Task: estimate the DFT (r2SCAN) result for Hg$_3$Zn$_2$Te$_5$ (space group Cm).
Answer: a-axis length 7.817 Å, lattice parameter b 4.513 Å and lattice constant c 18.68 Å

Task: estimate the DFT (r2SCAN) result for the (110) facet of HfRhPdSn (space group F$\bar{4}$3m) (6.9-Å-thick slab).
Answer: surface formation energy 1.35 J/m²

Task: estimate the hybrid DFT (HSE06) result for the (110) facet of Ti$_4$NiZn (space group P4/mmm) (8.4-Å-thick slab) (remark: doubtful: the cells may be in different spin or electronic states, so their differences needn't come from the stated change).
Answer: E$_{vac}$ − E$_F$ 4.03 eV

Q: What does DFT (r2SCAN) give for Ni$_3$GaB (space group R$\bar{3}$m)?
A: The a-axis length is 5.341 Å, the lattice constant c is 6.557 Å, the calculated density is 7.892 g/cc, the ⟨d$_{NN}$⟩ is 2.046 Å and the average distance from B to its 6 nearest neighbors is 1.890 Å.

Q: What does GW (G₀W₀@r2SCAN) give for Zn$_4$Se$_3$Te (space group Pmm2)?
A: The calculated largest gap near E$_F$ is 2.245 eV and the calculated E$_{gap}$ (HOMO-LUMO) is 2.245 eV.

Task: estimate the GAM result for the (11$\bar{2}$0) facet of RbMnVBr$_6$ (space group P312) (13.3-Å-thick slab).
Answer: total magnetic moment per atom 0.78 μ_B/atom

Q: What does DFT (PBEsol) give for Sc8C2O (space group C2/m) (remark: without LO-TO splitting)?
A: The ω$_{max}$(Γ) is 518 1/cm.

Task: estimate the OFR2 result for sulfur substituting for tellurium (S$_{Te}$) (site 2 of 2) in ScTe (space group P6$_3$/mmc) (x_S = 25%) (remark: doubtful: the average over energy may be far from the value at the Fermi level itself, and can even change the other way).
Answer: electronic density of states near the Fermi level (within about 0.4 eV) 0.715 states/eV per atom

Q: What does DFT (r2SCAN) give for Ba$_2$Y$_2$AgAuTe$_6$ (space group Amm2)?
A: The V/N is 32.6 Å³ per atom.

Q: What does rev-vdW-DF2 give for cobalt substituting for tungsten (Co$_{W}$) in 2H-WSe$_2$ (space group P6$_3$/mmc) (on 1 of 8 sublattice sites) (remark: doubtful: the moment doesn't fit the electron count, so bands are partly filled on this k-mesh)?
A: The net spin magnetic moment per cell is 1.767 Bohr magnetons and the maximum spin magnetic moment on a single atom is 1.211 Bohr magnetons.

Task: estimate the HISS+SOC result for YScTe$_3$ (space group P2$_1$/m).
Answer: calculated bandgap 1.16 eV

Task: estimate the DFT (r2SCAN) result for indium substituting for zinc (In$_{Zn}$) (8-fold site) in Ru$_9$Zn$_7$Sb$_8$ (space group Fm$\bar{3}$m) (on 1 of 7 sublattice sites).
Answer: a-axis length 12.00 Å, doped-site bond distance d$_{avg}$, averaged over the 8 nearest neighbours 2.611 Å and volume change per atom 2.335 %

Task: estimate the DFT (r2SCAN) result for the (11$\bar{2}$0) facet of Nb$_2$Co$_3$Zn$_2$ (space group R$\bar{3}$m) (10.5-Å-thick slab).
Answer: E$_{vac}$ − E$_F$ 4.34 eV

Task: estimate the DFT (PBEsol) result for the (110) facet of Ba$_3$Zn$_4$Ge$_2$ (space group C2/m) (16.5-Å-thick slab).
Answer: electronic density of states near the Fermi level (within about 0.2 eV) 0.663 states/eV per atom

Q: What does SevenNet-l3i5 (machine-learned potential) give for the (0001) facet of La$_3$Co$_3$Bi (space group P6$_3$/m) (6.3-Å-thick slab)?
A: The surface formation energy is 0.67 J/m².

Task: estimate the DFT (PBEsol) result for the (11$\bar{2}$0) facet of V$_4$GaGeC$_2$ (space group P$\bar{6}$m2) (5.9-Å-thick slab).
Answer: surface formation energy 2.87 J/m²

Task: estimate the TPSS result for V substituting for Si in Si2N2O (space group Cmc21) (1 in 16).
Answer: calculated largest gap near E$_F$ 1.706 eV and calculated E$_{gap}$ (HOMO-LUMO) 0.684 eV

Q: What does N12 give for BaMgAg (space group I4/mmm)?
A: The formation enthalpy is -0.10 eV atom⁻¹.

Q: What does vdW-DF-cx give for the (10$\bar{1}$1) facet of ZrBr$_2$ (space group R$\bar{3}$) (14.5-Å-thick slab)?
A: The electron affinity is 4.15 eV.

Task: estimate the hybrid DFT (HSE06) result for a neutral titanium vacancy (V$_{Ti}$) in TiNb$_2$Ga$_4$ (space group I4/mmm) (28-atom supercell, elemental reference states) (remark: doubtful: it includes the strain energy of another functional's geometry).
Answer: formation energy 2.25 eV

Q: What does DFT (PBEsol) give for the (010) facet of AgCdInS$_3$ (space group Cm) (4.1-Å-thick slab)?
A: The surface formation energy is 0.34 J/m².

Task: estimate the DFT (PBEsol) result for As substituting for Se (site 4 of 6) in a sheet of PdZrWSe6 (1 in 18) (remark: doubtful).
Answer: E$_{vac}$ − E$_F$ 5.25 eV

Q: What does DFT (r2SCAN) give for Ba2SrIn2As2P2 (space group Cm)?
A: The m$_h$* (harmonic average over directions) is 0.686 m_e and the excess enthalpy over a mechanical mixture of C2/m Ba$_2$SrIn$_2$As$_4$ and C2/m Ba$_2$SrIn$_2$P$_4$ is 3.548 meV atom⁻¹.

Task: estimate the DFT (r2SCAN) result for Gd$_3$SbO$_7$ (space group Cmcm).
Answer: maximum spin magnetic moment on a single atom 6.931 Bohr magnetons

Q: What does DFT (r2SCAN) give for Na substituting for Sr in RaSrBr4 (space group R-3m) (1 in 4)?
A: The energy of substitution is 4.77 eV.

Task: estimate the DFT (PBEsol) result for a neutral iridium vacancy (Vac$_{Ir}$) (next to 12 Ir) in VIr$_7$ (space group Fm$\bar{3}$m) (32-site supercell).
Answer: electronic density of states near the Fermi level (within about 0.4 eV) 0.806 states/eV per atom

Q: What does DFT (PBEsol) give for a neutral native antimony interstitial (Sb$_{i}$) in USb$_2$ (space group P4/nmm) (24-site supercell) (remark: doubtful: the cell, or its vacuum, may be too small for this result)?
A: The largest host-atom relaxation distance is 1.421 Å.

Q: What does DFT (r2SCAN) give for V5Se2S2 (space group C2/m)?
A: The electronic density of states near the Fermi level (within about 0.4 eV) is 0.646 states/eV per atom and the excess enthalpy over a mechanical mixture of I4/m V$_5$Se$_4$ and I4/m V$_5$S$_4$ is -2.553 meV atom⁻¹.

Q: What does DFT (r2SCAN) give for V$_2$OF$_4$ (space group C2/c)?
A: The average distance from F to its 2 nearest neighbors is 2.006 Å.

Task: estimate the DFT (r2SCAN) result for the (100) facet of NaMg$_2$InSe$_4$ (space group I$\bar{4}$2m) (15.6-Å-thick slab).
Answer: calculated minimum direct band gap 1.692 eV

Q: What does r2SCAN+rVV10 give for double perovskite Ba$_2$MoNiO$_6$ (space group Fm$\bar{3}$m) (remark: not the ground state)?
A: The calculated largest gap near E$_F$ is 2.050 eV and the calculated E$_{gap}$ (HOMO-LUMO) is 2.050 eV.

Task: estimate the HSEsol result for the (11$\bar{2}$0) facet of MgPbSnSe$_3$ (space group P3m1) (4.1-Å-thick slab).
Answer: calculated minimum direct band gap 2.670 eV